Formula, Symmetry, Case, Theory, Remark, Result
TaBS, R-3m, -, rVV10, -, B0 85 GPa
tetragonal tungsten trioxide, No. 129, "+4.5% shear, axes [001] and [110]", AM05, -, energy relative to the unstrained structure 5.203 meV/atom; shear stress component 2.631 GPa
Cu1 Hf1 Nb1, No. 129, -, r²SCAN, -, enthalpy of formation -0.10 eV per atom
Ir1 Mo1 Nb1 Ti1, No. 216, -, GGA-PBEsol, without LO-TO splitting, top zone-centre optical mode 242 1/cm
Ir1 Pt1 W2, No. 123, -, PET-OMat-S (machine-learned potential), -, wavenumber of the lowest-lying optical phonon at the Brillouin zone centre (negative if imaginary) 91.23 1/cm
Al1 As2 Ga3 P2, No. 25, -, r2SCANh, -, "computed direct gap Eg,dir 2.234 eV"
barium aluminum tantalate (Ba₂AlTaO₆), No. 225, P = 8 GPa, WC, -, computed bandgap 3.70 eV
LaTiTaO6, P-31c, -0.5% biaxial strain in the (0001) plane, r²SCAN, -, strain component in the direction normal to (0001) 0.563 %
Li6PO5Cl, F-43m, -, GGA-PBEsol, -, "computed direct gap Eg,dir 5.451 eV"
In4PAs3, P-4m2, -, r²SCAN, -, Voigt–Reuss–Hill shear modulus 30.33 GPa; Hill-averaged Young's modulus 77.96 GPa; C11 107.7 GPa; C12 26.55 GPa; C13 47.25 GPa
Pt2 Ta1, No. 139, -, TPSS, -, DOS near EF (about ±0.2 eV) 0.412 states/eV per atom; avg. Fermi velocity vF 5.094 10⁵ m/s
Cu2 K2 S4 Th1, No. 12, -, HSE, -, wavenumber of the lowest-lying optical phonon at the Brillouin zone centre (negative if imaginary) 70.95 1/cm
Fe1 Ni1 Pt2, No. 123, -, EAM (force field), -, atomic volume 12.7 A^3/atom
Ca2 Mg1 O3, No. 71, -, r2SCANh, -, "computed direct gap Eg,dir 5.902 eV"
C1 Ge4, No. 160, -, r2SCAN+SOC, -, DOS near EF (about ±0.2 eV) 0.092 states/eV per atom
Sb2 Sc1, No. 140, -, GGA-PBEsol, -, enthalpy of formation -0.59 eV per atom
InAl2P3, I-4m2, +2% uniaxial strain along [001], DFT-LDA, -, energy relative to the unstrained structure 2.041 meV/atom; uniaxial stress σ (positive in tension) 1.537 GPa
As1 P1 Si1 Zn1, No. 9, -, DD-r2SCANH, -, computed bandgap 1.90 eV
S2 Se1 Te1 Zn4, No. 8, +2.4% [100] uniaxial strain, Stillinger-Weber (force field), -, wavenumber of the lowest-lying optical phonon at the Brillouin zone centre (negative if imaginary) 83.58 1/cm
Mg6CdO7, Immm, -, r²SCAN, -, enthalpy of formation -2.73 eV per atom
B2 Cd2 Co3, No. 65, -, PET-OMat-S (machine-learned potential), -, wavenumber of the lowest-lying optical phonon at the Brillouin zone centre (negative if imaginary) 67.94 1/cm
Al3 As1 In1 P3, No. 156, -, r²SCAN, without LO-TO splitting, top zone-centre optical mode 457 1/cm
AuSnAs, P3m1, -, r2SCAN+rVV10, -, enthalpy of formation -0.02 eV per atom
Mo2RhPt, Pmmm, -, r²SCAN, -, total EPC strength λ 0.690; electron mean free path λ (300 K) 6.551 nm